Calculated properties

Br₃CaTl (Pnma) | DFT-HSE06 | calculated E_g: 4.8 eV
BiO₅PbV (C2/m) | DFT-HSE06 | calculated E_g: 3.7 eV